| formula | space group | method | volume [Å³ per atom] |
|---|---|---|---|
| CaN<sub>2</sub>Sn | R-3m, no. 166 | r2SCAN+rVV10 | 13.0 |